Simulation summary

Within r²SCAN, the Rh2CaAs2 (105) surface in #139 is found to have an E_vac − E_F of 3.5 eV.
AlAgTe3 in #62 was studied in r²SCAN, where its density ρ equals 5.60 g/cm^3, its formation energy with respect to competing phases equals 55 meV atom⁻¹ and its cohesive energy of the solid equals 2.95 eV atom⁻¹.